First-principles data

Calculations on C12H16Cl2CuN8 (C2/c) with r2SCAN+rVV10 yield an electrons per atom (filled shells, H 1s) of 0.6, a band centre from the valence band top (filled shells, H 1s) of -6.85 eV, an electrons per atom (filled shells, Cl 3p) of 5.7 and a band centre from the valence band top (filled shells, Cl 3p) of -1.06 eV.
With DFT-r2SCAN, we obtain for CrCoAs (Pnma) an electrons per atom (filled shells, Cr 3d) of 5.1, a band centre from the Fermi level (filled shells, Cr 3d) of -2.30 eV, an electrons per atom (filled shells, Co 3d) of 7.9, a band centre from the Fermi level (filled shells, Co 3d) of -2.28 eV, an electrons per atom (filled shells, As 4s) of 1.5 and a band centre from the Fermi level (filled shells, As 4s) of -12.80 eV.
Calculations on TlRb2CsBr4 (P2/m, #10) with r2SCAN+rVV10 yield an electrons per atom (filled shells, Tl 6p) of 0.8, an electrons per atom (filled shells, Br 4p) of 5.7 and a band centre from the valence band top (filled shells, Br 4p) of -0.91 eV.
Calculations on Na2PdSe2O8 (P-1, #2) with DFT-r2SCAN yield an electrons per atom (filled shells, Pd 4d) of 8.5, a band centre from the valence band top (filled shells, Pd 4d) of -1.28 eV, an electrons per atom (filled shells, Se 4p) of 1.4, a band centre from the valence band top (filled shells, Se 4p) of -6.41 eV, an electrons per atom (filled shells, O 2p) of 4.9 and a band centre from the valence band top (filled shells, O 2p) of -3.42 eV.
Calculations on ZrSc3Ag3Se8 (R-3m, #166) with DFT-r2SCAN yield an electrons per atom (filled shells, Ag 4d) of 9.9, a band centre from the valence band top (filled shells, Ag 4d) of -3.27 eV, an electrons per atom (filled shells, Sc 3d) of 1.6, an electrons per atom (filled shells, Zr 4d) of 2.6, an electrons per atom (filled shells, Se 4p) of 4.8 and a band centre from the valence band top (filled shells, Se 4p) of -2.68 eV.
With DFT-r2SCAN, we obtain for Ga2PdHf2 (P4/mbm, #127) an electrons per atom (filled shells, Ga 4p) of 2.4 and a band centre from the Fermi level (filled shells, Ga 4p) of -3.08 eV.
Calculations on GaTi2Hf (P4/mmm, #123) with DFT-r2SCAN yield an electrons per atom (filled shells, Hf 5d) of 3.2, a band centre from the Fermi level (filled shells, Hf 5d) of -1.81 eV, an electrons per atom (filled shells, Ti 3d) of 2.9, a band centre from the Fermi level (filled shells, Ti 3d) of -1.31 eV, an electrons per atom (filled shells, Ga 4s) of 1.1 and a band centre from the Fermi level (filled shells, Ga 4s) of -7.09 eV.
With r2SCAN+U, we obtain for NiLi2P2O7 (P21, #4) an electrons per atom (filled shells, Ni 3d) of 8.2, a band centre from the valence band top (filled shells, Ni 3d) of -2.08 eV, an electrons per atom (filled shells, P 3p) of 1.1, a band centre from the valence band top (filled shells, P 3p) of -5.42 eV, an electrons per atom (filled shells, O 2p) of 5.1 and a band centre from the valence band top (filled shells, O 2p) of -3.05 eV.
Calculations on AlZn6Ti (Cmmm, #65) with DFT-r2SCAN yield an electrons per atom (filled shells, Ti 3d) of 3.5, a band centre from the Fermi level (filled shells, Ti 3d) of -1.50 eV, an electrons per atom (filled shells, Zn 3d) of 10, a band centre from the Fermi level (filled shells, Zn 3d) of -7.83 eV, an electrons per atom (filled shells, Al 3p) of 3.3 and a band centre from the Fermi level (filled shells, Al 3p) of -4.32 eV.
With DFT-r2SCAN, we obtain for FeMn (Cm, #8) an electrons per atom (filled shells, Mn 3d) of 5.7, a band centre from the Fermi level (filled shells, Mn 3d) of -2.66 eV, an electrons per atom (filled shells, Fe 3d) of 6.8 and a band centre from the Fermi level (filled shells, Fe 3d) of -2.48 eV.
Calculations on MnRb2SbF6 (I4/mmm, #139) with r2SCAN+U yield an electrons per atom (filled shells, Sb 5p) of 1.7, a band centre from the valence band top (filled shells, Sb 5p) of -3.20 eV, an electrons per atom (filled shells, F 2p) of 5.7 and a band centre from the valence band top (filled shells, F 2p) of -5.19 eV.
With DFT-r2SCAN, we obtain for Y3Si5 (Fdd2, #43) an electrons per atom (filled shells, Y 4d) of 2.3, a band centre from the Fermi level (filled shells, Y 4d) of -2.64 eV, an electrons per atom (filled shells, Si 3p) of 2.9 and a band centre from the Fermi level (filled shells, Si 3p) of -3.53 eV.